Calculated properties

AlN (P63mc), wurtzite structure, in shear on (11-20) along [0001], other stresses relaxed / r²SCAN / elastic strain energy per atom at a shear strain of 21%: 170.4 meV atom⁻¹ / elastic strain energy per atom at a shear strain of 24.5%: 227.2 meV atom⁻¹
Si (Fd-3m, #227), in compression along [110], other stresses relaxed / r²SCAN / strain energy at 12% compressive strain: 182.1 meV atom⁻¹ / strain energy at 14% compressive strain: 245.7 meV atom⁻¹ / strain energy at 15% compressive strain: 278.7 meV atom⁻¹ / strain energy at 16% compressive strain: 311.2 meV atom⁻¹